Compound  Symmetry  Functional  Mean Bader charge (Hf) [e]  Mean Bader charge (Fe) [e]  Mean Bader charge (Al) [e]
Hf$_2$FeAl$_3$  P6$_3$/mmc  DFT-r2SCAN  1.07  -1.83  -0.10